Simulation summary

Ag₂Hg₂P₂S₃Se₅ (P1)
functional: DFT-LDA
formation energy referenced to the Pc phases of AgHgPS₄ and AgHgPSe₄: 4.152 meV per atom